Computed values

[transition-state theory on r2SCAN+rVV10] a-SiO₂ with an OH site density of 4.1 sites/nm², reaction O-[C6H15Si]* + HfCp(NMe2)3 → O-Hf(C5H5)(NMe2)2* + [C6H15Si]NMe2 (HfCp(NMe2)3 = (cyclopentadienyl)tris(dimethylamido)hafnium) at a full inhibitor layer of butyl(dimethylamino)dimethylsilane (bound by SiMe2(nBu)(NMe2) + H* → SiC6H15* + C2H7N; 2.1 per nm²), less one molecule per cell,, 1.45 nm² periodic slab, gas held at 10 Pa (remark: not checked against measurements; from a constrained structure, not a true saddle; one patch of a glass that a learned potential made; the separated products may be too high; the slab has a lower form; with estimated vibrations): log10 of net reaction events per site per second at 150 °C, disregarding competing reactions = -14.1, log10 of net reaction events per site per second at 250 °C, disregarding competing reactions = -12.1, log10 of net reaction events per site per second at 350 °C, disregarding competing reactions = -10.7